We ran GGA-PBEsol on an Al_{Si} center in Ge3Si3N8 (P-6) (1 in every 6 substituted) and found that its a is 7.875 Å, its c-axis lattice parameter is 3.008 Å, its average nearest-neighbor distance at the 4-coordinate dopant site is 1.844 Å and its relative variation of the volume per atom is 1.750 %.
We ran GGA-PBEsol on CuPt-type InGaAs2 and found that its a is 4.155 Å, its c-axis lattice parameter is 20.43 Å, its theoretical density is 5.454 g/cm^3, its mean distance to the closest neighbouring atom is 2.499 Å and its minimum interatomic distance is 2.447 Å.
We ran GGA-PBEsol on an Ag_{Mg} center in α-magnesium metal (6.25% Ag-doped) and found that its a is 3.141 Å, its c-axis lattice parameter is 5.076 Å, its average nearest-neighbor distance at the 12-coordinate dopant site is 3.078 Å and its relative variation of the volume per atom is -3.617 %.
When a Ta_{W} center (site 1 of 2) in W2MoReS8 (Pmm2) (1 in every 4 substituted) is calculated with PBE+D3(BJ), the a is 3.161 Å, the b is 12.10 Å, the c-axis lattice parameter is 5.444 Å, the average nearest-neighbor distance at the 6-coordinate dopant site is 2.438 Å and the relative variation of the volume per atom is 0.884 %.
We ran PBE+D3(BJ) on ZrPtS4 (P3m1) and found that its a is 3.590 Å and its c-axis lattice parameter is 10.95 Å.
We ran GGA-PBE on a Ge_{Sb} center in AlGa3Sb4 (P-43m) (25% Ge-doped) and found that its a is 6.107 Å and its average nearest-neighbor distance at the 4-coordinate dopant site is 2.514 Å.
We ran PBE+D3(BJ) on Hg3S2Se (C2) and found that its a is 7.346 Å, its b is 4.177 Å and its c-axis lattice parameter is 9.595 Å.
We ran GGA-PBEsol on a Hf_{Nb} center in Li2NbBiO6 (R-3) (1 in every 4 substituted) and found that its a is 5.230 Å, its c-axis lattice parameter is 14.36 Å, its average nearest-neighbor distance at the 6-coordinate dopant site is 2.054 Å and its relative variation of the volume per atom is 1.080 %.